Simulation summary

Formula, Case, Method, Remark, Result
clean Si(001)-2×1, "band of the C-Si stretch of SiH bonded to C and two Cl (mixed with the skeletal bend at C bonded to four Si; one mode per cell) at the reacting site after the step SiH2Cl2(g) → SiHCl2* + H* (at the two atoms of one dimer (bare Si and bare C)), 2.4 nm² cell", PBEsol, "not checked against measurements; the product may have lower forms; rough, from few k-points", IR band intensity per simulation cell (sum over both field directions parallel to the surface) 290 km/mol
α-cristobalite SiO2(101) with 4.9 single silanols per nm², "band of the O-H stretch of OH bonded to Si (3 modes per cell) at the reacting site before the step O-H* + HfCl4 → O-HfCl3* + HCl, 1.6 nm² cell", rev-vdW-DF2, not checked against measurements, infrared intensity per cell for polarization perpendicular to the surface 8.3 km/mol
(10-10)-oriented β-Si3N4 with 4.5 NH2 and 4.5 NH surface species per nm², "band of the N-H stretch of NH bonded to two Si (6 modes per cell), 1.3 nm² cell", PBEsol, "not checked against measurements; rough, from few k-points", IR band intensity per simulation cell (sum over both field directions parallel to the surface) 450 km/mol